The Hf_K defect in orthorhombic perovskite potassium metaniobate (25% Hf) was studied in r2SCAN+rVV10 (remark: doubtful: the moment doesn't fit the electron count, so bands are partly filled on this k-mesh), where its net spin magnetization integrated over the cell equals 1.254 μ_B and its largest local magnetic moment (spin contribution) equals 0.175 μ_B.

Within DFT-r2SCAN, the S_P defect (9-fold site) in calcium ruthenium phosphide CaRu6P4 in P-6m2, #187 (1 in 12) is found to have a cell parameter a of 6.933 Å, a lattice constant c of 3.678 Å, a mean distance between the dopant and its 9 nearest neighbours of 2.434 Å and a relative variation of the volume per atom of 0.014 %.

the calcium magnesium molybdenum oxide Ca2MgMoO6 in Fm-3m, #225 was studied in r2SCANh, where its mean atomic volume equals 12 Å3/atom.

Within DFT-HSE06, the neutral V_N defect (next to 1 Al, 2 Ga and 1 In) in indium gallium aluminum nitride InGa5Al2N8 in P-4m2, #115 (32-atom cell) is found to have a calculated largest gap near E_F of 3.066 eV and a calculated gap between the highest occupied and lowest unoccupied levels of 0.000 eV.

As substituting for O (3-fold site) in Ca4Al6O13 in I-43m (1 in 26) was studied in GW (G₀W₀@HSE06), where its calculated largest gap near E_F equals 3.821 eV and its calculated gap between the highest occupied and lowest unoccupied levels equals 3.821 eV.

Within rVV10, the platinum tin vanadium selenide PtSn2V2Se10 in Cm, #8 (remark: doubtful) is found to have an E_form of -0.4 eV/atom.

The neutral Nb_Al defect (site 3 of 5) in Nb2MoAl9 intermetallic in C2/m, #12 (36-atom cell) was studied in DFT-PBEsol, where its density of electronic states g(E) within roughly 0.4 eV on either side of the Fermi level equals 0.391 states/eV per atom, its net spin magnetization integrated over the cell equals 0.000 μ_B and its largest local magnetic moment (spin contribution) equals 0.000 μ_B.

Au substituting for Rh (site 1 of 3) in Zr3MoRh2 in P-3m1 (1 in 12) was studied in DFT-PBEsol, where its density of electronic states g(E) within roughly 0.4 eV on either side of the Fermi level equals 0.607 states/eV per atom.

Within DFT-r2SCAN, Mg1 N1 O1 Sc1 in P4/mmm, #123 is found to have a polycrystalline shear modulus in the Voigt-Reuss-Hill approximation of 147.0 GPa, a VRH-averaged elastic modulus E of 349.9 GPa, a second-order elastic constant C11 of 393.0 GPa, a second-order elastic constant C12 of 64.07 GPa, a second-order elastic constant C13 of 105.5 GPa and a second-order elastic constant C33 of 358.0 GPa.

Within DFT-HSE06, a sheet of GeSe (remark: doubtful) is found to have an ionization energy of 6.1 eV.

TiCoPtAl in I-4m2 was studied in LAK, where its density of electronic states g(E) within roughly 0.4 eV on either side of the Fermi level equals 0.459 states/eV per atom.

Within DFT-r2SCAN, beta-strontium disilicide in I4_1/amd, #141 is found to have a cell parameter a of 4.446 Å and a lattice constant c of 13.82 Å. Experiment gives it a = 4.438, c = 13.83 Å (α-ThSi2 type).